Calculated properties

Q: What does r2SCAN meta-GGA give for Ta4ZnGa in P4/mcc, #124?
A: The minimum Ga–Ga interatomic distance is 2.53 Å, the minimum Zn–Zn interatomic distance is 2.53 Å and the shortest Ta–Zn bond length is 2.67 Å.

Q: What does r2SCAN+U shifted to the HSE06 gap give for TaV2O6 in P1, #1?
A: The calculated absorption onset relative to the band gap is 0.04 eV, the direct absorption edge (α = 10 μm⁻¹) is 2.75 eV, the α_dir(589 nm) is 0.00 per μm and the ideal solar cell efficiency for a 0.5 μm thick absorber with direct absorption only is 11.6 %.

Q: What does r2SCAN+rVV10 give for C6H5F3N2OS in Pnma, #62?
A: The formation energy is -0.56 eV per atom.

Q: What does r2SCAN meta-GGA give for Ba3Ca2Ag2 in C2/m, #12?
A: The Ba 5d projected DOS at the Fermi level (states/eV per Ba atom) is 1.26, the Ca 3d projected DOS at the Fermi level (states/eV per Ca atom) is 0.54 and the Ag 4d projected DOS at the Fermi level (states/eV per Ag atom) is 0.028.

Q: What does r2SCAN+rVV10 give for TlGaPaCl6 in P-31c, #163?
A: The effective mass of conduction electrons within the a–b plane is 48 m_0 and the electron effective mass along c is 41 m_0.

Q: What does r2SCAN meta-GGA give for Sc5Co2Ir in I4/mcm?
A: The Sc spin moment magnitude (with SOC) is 0.14 Bohr magnetons and the Co spin moment magnitude (with SOC) is 0.79 Bohr magnetons.

Q: What does r2SCAN meta-GGA give for Au3InBi in P2_1/m, #11?
A: The Au 5d projected DOS at the Fermi level (states/eV per Au atom) is 0.089, the In 5s projected DOS at the Fermi level (states/eV per In atom) is 0.11, the In 5p projected DOS at the Fermi level (states/eV per In atom) is 0.42, the Bi 6s projected DOS at the Fermi level (states/eV per Bi atom) is 0.035 and the Bi 6p projected DOS at the Fermi level (states/eV per Bi atom) is 0.61.

Q: What does r2SCAN+rVV10 give for HgCdS2 in P-4m2?
A: The effective mass of electrons is 0.09 m_0.

Q: What does r2SCAN+rVV10 give for C5H9N2NaO6 in P-1?
A: The volume per atom is 9.3 Å3/atom.

Q: What does r2SCAN meta-GGA give for Ti6SiTe2 in P-62m, #189?
A: The free-carrier plasma energy without interband screening is 1.43 eV, the smallest principal Drude plasma energy ħω_p is 1.23 eV, the position of the lowest plasmon resonance is 18.54 eV, the −ε′/ε″ (633 nm) is 0.15, the solar absorptance of an opaque sample is 43 % and the visible light transmission (VLT) through a 10 nm film is 24 %.

Q: What does r2SCAN meta-GGA give for FeAu2CrS4 in P-3m1?
A: The in-plane (ab) hole effective mass is 0.78 m_0 and the hole effective mass along [001] is 0.59 m_0.

Task: estimate the r2SCAN+rVV10 result for CsAgHgSe2 in Cmme, #67.
Answer: electron DOS mass mde 0.28 m_0, Nc at 300 K 3.7e+18 cm^-3, ΔE to next CB 0.44 eV, effective hole mass 0.69 m_0, hole DOS effective mass 0.77 m_0 and 300 K effective density of valence-band states NV 1.7e+19 cm^-3